Calculated properties

initially bare Al(110), then modified (added O: 2.2 per nm²), recoil ejection of Al from the surface, kick along the outward normal to the Al atom, which has 6 Al-Al and 2 Al-O bonds to the surface and lies 1.29 Å below the highest atom, 0.90 nm² cell at 0 K, one trajectory after a recoil of 8.335 eV by r2SCAN molecular dynamics -> sphere-integrated magnetic moment on the Al after 7.16 fs 0.00 Bohr magnetons, sphere-integrated magnetic moment on the Al after 15.94 fs 0.00 Bohr magnetons, sphere-integrated magnetic moment on the Al after 24.91 fs 0.00 Bohr magnetons, sphere-integrated magnetic moment on the Al after 36.33 fs 0.00 Bohr magnetons, sphere-integrated magnetic moment on the Al after 48.25 fs 0.00 Bohr magnetons, sphere-integrated magnetic moment on the Al after 58.51 fs 0.00 Bohr magnetons